Computed values

Task: estimate the DD-r2SCAN result for a Hf-for-La substitution (HfLa) in hexagonal La₂O₃ (N↑ − N↓ equivalent to 1 μB at q = 0 and 0 μB at q = -1, higher-lying local minimum at q = 0) (remark: one charge is never the lowest (negative U); the host also self-traps holes; such values missed their lab check).
Answer: PL FWHM (0 K, hole capture, initial charge -1) 0.44 eV

Task: estimate the PBEsol on r2SCAN geometries result for one impact of a neutral 50 eV Ar atom on aminated monoclinic HfO2(001), with 3.8 bridging NH2 and 3.8 bridging OH per nm², after adding 3.8 HF per nm² (along the normal, straight-in line passing 0.12 Å from F (z = +0.3 Å) and 1.94 Å from Hf (z = −0.8 Å), z from the top, slab at 0 K, when the projectile feels its largest force) (remark: not checked against measurements; one trajectory, not a mean).
Answer: potential energy with respect to the substrate at rest and the projectile at infinite separation 17.09 eV

Q: What does harmonic transition-state theory on RPBE//rev-vdW-DF2 give for the reaction Cu(hfac)(cod)* → Cu(cyclo[CCH2CH2CHCHCH2CH2CH])(hfac)* + H* on Al-terminated θ-CuAl2(001) precovered with 21.9 Cu per nm² (1.83 nm² cell, cod: 1,5-cyclooctadiene, hfac: hexafluoroacetylacetonate) (remark: the surface itself rearranges; counts from the reactant's rearranged layer; the layer is metastable; may be too fast, as any rise to the separated fragments isn't counted)?
A: The log10 γ at 300 °C, γ = reaction probability per gas-surface collision is -15.2.

Q: What does r2SCAN give for an As-for-O substitution (AsO) in monoclinic ZrO₂ (P2₁/c, monoclinic) (O site type: 3 × Zr at mean 2.09 Å, spin polarization 0 μB at q = +1 and 1 μB at q = 0, metastable minimum used for q = +1) (remark: it has rearranged away from the named sites; a lower electronic state was found; one charge is never the lowest (negative U); the carrier changes its orbital on the way; such barriers missed their lab check, and real ones can be far lower)?
A: The activation barrier for capture of an electron at charge +1, Marcus model is 0.00 eV.

Task: estimate the rev-vdW-DF2 result for AlI₂/NiAl(100) (Al-terminated) (remark: this method missed its lab check; an adsorbate has partly split; some starts fell apart, so it may be short-lived).
Answer: reaction energy of formation from solid aluminum, gaseous HI and gaseous H₂ -3.94 eV

Task: estimate the ωB97M-V/SMD//B3LYP-D4 with no outer waters result for [VO(H₂O)₅]²⁺(aq) + C₂H₄O₇P₂⁴⁻(aq) ⇌ [VO(C₂H₅O₇P₂)(OH)(H₂O)₂]²⁻(aq) + 2 H₂O (ligand, in any protonation state: 1-hydroxyethane-1,1-diphosphonate) (remark: this method missed its lab check; the method's mean absolute error on like measurements is 9.3 log units).
Answer: lg K for complex formation at 25 °C 42.0 and standard reaction Gibbs energy at 25 °C -239.6 kJ mol⁻¹

Task: estimate the DD-PBE0 on HSE06 geometries result for a Ni-for-Al substitution (NiAl) in α-Al₂O₃ (charge 0, spin 1/2, about C1 symmetry, nucleus: Al with 6 O at 1.84 to 1.98 Å, 3.49 Å from the atom with the most spin).
Answer: ²⁷Al nuclear quadrupole coupling constant (NQCC) 2.41 MHz and net unpaired spin inside the atomic Voronoi polyhedron 0.002 electrons

Q: What does r2SCAN give for interstitial H near the Si₃N₄/GaN(11̄00) interface (0.8 Å inside a-Si₃N₄ from interface 2, coordinated by 1 N (q = +1) or by 1 Ga and 1 Si (q = -1)) (remark: one site in one model; the same calculation in HSE06 missed its lab check)?
A: The U_eff (q = 0) is -3.11 eV.

Task: estimate the r2SCAN molecular dynamics result for one impact of a neutral 4 eV Xe atom on bare Pt(111) (incident at 45° from the normal, on a line that passes 1.61 Å from Pt at the top and 0.84 Å from Pt at the top, slab at 0 K, depths below the host's highest atom, negative above it) (remark: one trajectory, not a mean).
Answer: Ek(slab) after 142.4 fs 0.54 eV, Ek(slab) after 178.4 fs 0.57 eV, Ek(slab) after 244.4 fs 0.45 eV, Ek(slab) after 304.4 fs 0.61 eV, Ek(slab) after 334.4 fs 0.64 eV and Ek(slab) after 394.4 fs 0.54 eV

Q: What does r2SCAN with semicore states give for an O atom (bonded to 4 In at 2.14 to 2.28 Å) in amorphous In-Ga-Zn oxide (In:Ga:Zn = 4:1:1) (defect-free, quenched sample 7) (remark: such values missed their lab check; a learned potential made the glass)?
A: The ¹⁷O QCC (C_Q) is -2.26 MHz.

Q: What does r2SCAN+rVV10 give for the band of the antisymmetric Ge-B stretch of BH2 bonded to two Ge (mixed with the motion of the slab's own bonds; one mode per cell) at the reacting site after the step B2H6(g) → BH3* + BH3(g) (at two bonded surface atoms (bare Ge and bare Ge)) on otherwise H-covered Ge(110) (1.4 nm² cell) (remark: not checked against measurements; the product may have lower forms)?
A: The IR intensity per cell with the field normal to the surface is 0.7 km/mol.

Task: estimate the HSE06 result for a Br-for-O substitution (BrO) in ordered Hf₀.₅Zr₀.₅O₂ (P2₁, monoclinic) (ordered alloy, 2a site coordinated by 2 Zr, 1 Hf and 1 O at an average distance of 2.21 Å) (remark: this charge state isn't settled).
Answer: dNN(Br–Zr) at q = -2 2.51 angstrom, Br displacement from the ideal lattice site, charge state -2 0.29 angstrom, dNN(Br–Zr) at q = -3 2.49 angstrom and Br displacement from the ideal lattice site, charge state -3 0.28 angstrom

Q: What does transition-state theory on RPBE with r2SCAN+rVV10's prefactor give for an isolated Zr adatom on O-terminated TiN(111) (a full O monolayer in place of the next N layer) (remark: the same calculation in r2SCAN+rVV10 missed its lab check on barriers; an idealized termination)?
A: The hopping rate per path in the easiest direction at 25 °C is 1e-06 s⁻¹, the hopping rate per path in the easiest direction at 100 °C is 0.0059 s⁻¹, the hopping rate per path in the easiest direction at 250 °C is 120 s⁻¹ and the hopping rate per path in the easiest direction at 400 °C is 27000 s⁻¹.

Q: What does PBEsol give for diffusion of the pair of substitutional Zn and a vacancy on Si sites along the (011) twin boundary in C54 TiSi2 (lattice parameters labelled so that a < b < c) (remark: not checked against measurements)?
A: The activation energy for migration along [100] is 0.93 eV, the activation energy for migration along [011̄] is 0.95 eV, the minimum migration barrier over directions, relative to the bulk value is 0.01 eV and the migration barrier in the easiest direction minus the bulk's, plus the segregation energy is -0.53 eV.

Task: estimate the r2SCAN+rVV10 result for Si2Cl6 adsorbed on θ-TaN(0001), with a full layer of NH in the places of the next N (coverage 1.12 per nm², intact) (remark: not checked against measurements; an idealized termination).
Answer: E_ads (negative for stable adsorption) -0.55 eV

Task: estimate the r2SCAN+rVV10 result for the band of the bend of OH bonded to Hf and Si (one mode per cell) at the reacting site after the step O-H* + O-Hf(OMe)3* → (O)2Hf(OMe)2* + MeOH (earlier: Hf(OMe)4 monomer binds at O-H and loses OMe as MeOH) on amorphous SiO2 with 4.1 OH per nm² (1.5 nm² cell) (remark: not checked against measurements; one small patch, and a learned potential made the glass; the product may have lower forms).
Answer: IR intensity per cell with the field normal to the surface 42 km/mol

Task: estimate the harmonic transition-state theory on rev-vdW-DF2 result for the reaction Al(Me-amd)Cl2* → Al(Me-amd)Cl* + Cl* on Al-terminated Ni2Al3(10-11) (Me-amd: N,N'-dimethylacetamidinate) (remark: this method missed its lab check on barriers; the barrier may be far too high, as the path may not begin at the reactant's lowest pose).
Answer: log10 of the forward rate coefficient in s⁻¹ at 200 °C 8.1, log10 of the forward rate coefficient in s⁻¹ at 300 °C 9.2, log10 of the forward rate coefficient in s⁻¹ at 400 °C 9.9, log10 of the backward rate constant in site⁻¹ s⁻¹ at 300 °C and unit coverages 5.1 and log10 γ at 300 °C, γ = reaction probability per gas-surface collision 0.0

Q: What does RPBE//rev-vdW-DF2 give for the reaction Al(CH3CH(CH2)CH3)(Cp)* → Al(Cp)* + CH3CH(CH2)CH3* on Al-terminated γ-TiAl(110) (remark: no saddle, as the path falls straight to the products)?
A: The proposed-path barrier height above the adsorbed initial state is 0.09 eV.

Q: What does r2SCAN give for Be migration by the vacancy mechanism in RhSi (Pnma) (on Si's site, paired with a vacancy of Si, axes b < a < c)?
A: The Bader charge on Be at the saddle point is 1.56 e, the magnetic moment of Be at the transition state is 0 μ_B, the saddle-point relaxation volume is -5.4 Å3, the closest Be-Rh contact in the saddle-point configuration is 2.19 angstrom and the closest Be-Si contact in the saddle-point configuration is 2.40 angstrom.

Q: What does ωB97M-V//ωB97X-D3(BJ) give for the gas-phase silylation Cu(hfac)(cod) + SiH4 → Cu(SiH3)(cod) + Hhfac (Hhfac: hexafluoroacetylacetone (enol), cod: 1,5-cyclooctadiene, hfac: hexafluoroacetylacetonate) (remark: not checked against measurements; the saddle lies below the separated products)?
A: The activation enthalpy at 298 K relative to the separated reactants on the singlet surface is 122.0 kJ mol⁻¹.

Q: What does rev-vdW-DF2//r2SCAN+rVV10 give for a rearranged form of bare β-Si3N4(0001), after adsorbing 5.3 H per nm² (1.50 nm² cell) (remark: a rebuilt layer, which a real surface needn't reach)?
A: The shift of the vacuum level from the unmodified surface, relative to the potential deep in the slab is -0.99 eV.

Q: What does HSE06 give for As on N's site next to As on N's site in wurtzite GaN (P63mc) (charge +1, spin 1/2, about Cs symmetry, nucleus: As with 4 Ga at 2.28 to 2.34 Å, part of the defect and with the most spin, mean of 2 alike) (remark: the isotropic part lacks core polarization; in a test radical the isotropic part was over 25% off the all-electron value)?
A: The Fermi contact hyperfine constant of ⁷⁵As is 140 MHz and the ⁷⁵As dipolar hyperfine coupling A_dip (A∥ = A_iso + 2A_dip) is 115 MHz.

Q: What does r2SCAN on HSE06 geometries give for the Sn–vacancy pair (SnC–VC) in cubic diamond (C) (charge +1, spin 1/2, about C2h symmetry, nucleus: C with 3 C at 1.51 Å and 1 Sn at 2.09 Å, with the most spin, mean of 2 alike) (remark: in a test radical the isotropic part was over 25% off the all-electron value)?
A: The A_iso(¹³C) is 79.2 MHz and the anisotropic ¹³C HFC A_aniso (A∥ = A_iso + 2A_aniso) is 27.6 MHz.

Q: What does r2SCAN+rVV10 give for the etch step (*Ge)2(*SiH)Ge• + IF5(g) → (*Ge)2(*SiH)GeF + IF4(g) (the dangling bond taking F from IF5) on Si0.5Ge0.5(100)-(2×1), with one H on each dimer atom (1.22 nm² cell) (remark: its k-points omit Γ, so the gap may be too wide; one random arrangement of the alloy)?
A: The HOMO level of the slab before the etch step (E_vac = 0) is -4.99 eV and the lowest unoccupied level of the slab relative to the vacuum level before reaction is -4.10 eV.

Task: estimate the harmonic transition-state theory on optB88-vdW//rev-vdW-DF2 result for bond scission Si₃H₈* → SiH₃SiH₂SiH₂* + H* on Ru/Si-terminated CsCl-structure RuSi(110) bearing 2.1 coadsorbed trimethylenemethane per nm² (0.97 nm² cell, tmm: trimethylenemethane) (remark: the same calculation in rev-vdW-DF2 missed its lab check on clean surfaces' barriers; the surface itself rearranges; an adsorbate has partly split).
Answer: log10 of the backward rate constant in site⁻¹ s⁻¹ at 300 °C and unit coverages -0.9

Task: estimate the r2SCAN result for an O atom (bonded to 2 In and 2 Zn; 3.38 Å from the defect) at an O vacancy (charge +2; the missing O was bonded to 1 In, 1 Ga and 1 Zn; nearest metals Ga at 1.8 Å, Zn at 2.1 Å, In at 2.4 Å, Zn at 3.3 Å and In at 3.4 Å) in amorphous In-Ga-Zn oxide (In:Ga:Zn = 5:1:3) (remark: such values missed their lab check; a learned potential made the glass).
Answer: ¹⁷O QCC (C_Q) 2.50 MHz and asymmetry parameter of the nuclear quadrupole interaction 0.35

Q: What does B3LYP-D4/C-PCM give for the first activated complex in the rupture of the Si-O bond of the SiO₂ model cluster Si(OSiH₃)(OH)₂-OSiH₃ by the F⁻ anion in aqueous medium (6 further explicit waters, etchant at 1 mol/L, associative path; at this point: Si-F forms)?
A: The length of the Si–O bond to the leaving group is 1.671 angstrom, the imag. freq. (abs. value) is 137 cm-1, the interatomic distance r(Si-F) for the developing bond is 2.193 angstrom and the attack angle relative to the bond to the leaving group is 176 deg.

Q: What does r2SCAN+rVV10//rev-vdW-DF2 give for IrCl3 adsorbed on Ir(111) precovered with 7.8 NH per nm² (1.03 nm² cell) (remark: the same calculation in rev-vdW-DF2 missed its lab check on clean surfaces; the layer rearranges into a higher form than its reference, and a lower one may exist; an adsorbed state may be short-lived; it may split as it lands; the layer has a lower arrangement that the search missed)?
A: The change in adsorption energy relative to the clean surface (positive = weaker binding) is 0.49 eV.

Task: estimate the TASK on r2SCAN geometries result for Bi-substituted ZnO (P63mc, Zn-site dopant fraction 2.78%, dopant concentration 1.2×10²¹ cm⁻³) (non-SOC calculation, ordered array of neutral impurities, host at its undoped r2SCAN lattice constants) (remark: the same calculation in HSE06 missed its lab check).
Answer: optical bandgap increase with EF raised rigidly in the undoped host bands to give the same electron count 1.281 eV, Drude effective mass of the dopant-free host with as many conduction electrons, modelled with rigid bands 0.460 mₑ and unscreened Drude plasma frequency of the pure host with equivalent rigid-band electron doping 1.88 eV

Q: What does B3LYP-D4/C-PCM give for the aqueous cleavage of the Si-Si bond of Si(OH)-Si across the dimer of a nine-atom cage cut from Si(100) and capped with H (a cluster model of silicon) by F⁻ (3 added explicit waters, c(etchant) = 1 mol/L, along the associative path) (remark: this method missed its lab check)?
A: The G(top) − G(bottom) at 25 °C for the two points that set the ωB97M-V barrier is 37.5 kJ mol⁻¹.

Q: What does rev-vdW-DF2 give for an ordered monolayer of the carboxylic acid C11H5F17O2 (R-COOH → RCOO* + ½ H2, R = 1H,1H,2H,2H-perfluorodecyl) on bare Ni(111) (2.75 molecules per nm², 1 per cell)?
A: The no. of gauche bonds in tails is 0 per cell, the average number of bonds to the surface is 2 per molecule and the mean bond length between adsorbate O and surface Ni is 1.94 angstrom.

Task: estimate the r2SCAN result for an O atom (bonded to 2 In and 1 Ga; 2.83 Å from the defect) at an O vacancy holding two H (charge 0; as two H on metals; the missing O was bonded to 3 Ga; nearest metals Ga at 1.6 Å, Ga at 2.1 Å, Ga at 2.4 Å, In at 3.3 Å and Ga at 3.4 Å) in amorphous In-Ga oxide (In:Ga = 1:1) (remark: not checked against measurements; a learned potential made the glass; includes a lasting rearrangement of the glass; with the core hole its sign may differ).
Answer: initial-state ΔBE(O 1s) vs. the O mean in the defect-free film -0.13 eV and change in the atom's initial-state O 1s binding energy on introducing the defect -0.13 eV